{"formula": "CaGeP", "sg": "P4/nmm", "xc": "r2SCAN", "reflectance at 450 nm [%]": 40, "reflectance at 550 nm [%]": 42, "reflectance at 633 nm [%]": 36, "reflectance at 650 nm [%]": 35}
{"formula": "Cu₅ZnSi", "sg": "No. 63", "xc": "r2SCAN", "reflectance at 450 nm [%]": 60, "reflectance at 550 nm [%]": 65, "reflectance at 633 nm [%]": 65, "reflectance at 650 nm [%]": 65}